Computed values

[r2SCAN ΔSCF on r2SCAN+rVV10 geometries] hydroxylated m-HfO2(-111) slab with 2.3 singly coordinated and 2.3 bridge-bonded OH groups per nm² of surface, Cl atom (bonded to Cl, and to Hf of the surface) of intact adsorbed Cl2, coverage 0.76 × 10¹⁴ cm⁻² (remark: not checked against measurements): initial-state part of the Cl 2p3/2 shift (relative to Cl bonded to Cl in gaseous Cl2) = -0.13 eV
[r2SCAN+rVV10] one Rh atom on free-standing pristine monolayer 1T-PtS2, at its deepest site: distance from the sheet's mid-plane = 0.46 Å, Bader charge of Rh = 0.56 e, Hirshfeld moment of Rh = 0.05 μB, net spin moment = 1 μB, shortest Rh-S distance = 2.24 Å, shortest Rh-Pt distance = 2.50 Å
[PBE0-D3(BJ)//ωB97X-D3(BJ)] gas-phase dissociative ionization e⁻ + GaCl3(NHMe2) → GaCl2(NHMe2) + Cl⁺ + 2 e⁻ (remark: not checked against measurements): thermochemical threshold energy at 0 K = 17.44 eV
[transition-state theory on r2SCAN+rVV10] clean (110) surface of molybdenum, reaction Mo(PhEt)2 → Mo(PhEt)* + PhEt* (Mo(PhEt)2 = bis(ethylbenzene)molybdenum) at a full inhibitor layer of ethanol (bound by EtOH → C2H5O* + ½ H2; 5.9 per nm²), 1.54 nm² slab cell, gas phase at 10 Pa (remark: not checked against measurements; from a constrained structure, not a true saddle; the inhibitors move aside, over an unknown barrier; the top may be a constrained point on the way into the layer; with estimated vibrations): log10 of the prefactor of the reaction from the adsorbed state in s⁻¹ (250 °C) = 13.7, log10 of the rate constant of the reaction from the adsorbed state in s⁻¹ (250 °C) = -21.0